{"compound": "BaVSn2F8", "space_group": "P-1", "system": "(010) surface, 5.5 Å film", "method": "HSE", "calculated band gap [eV]": 2.34}
{"compound": "aragonite CaCO3 (001) surface", "system": "15.9 Å thin film", "method": "HSE", "calculated smallest direct gap [eV]": 5.527}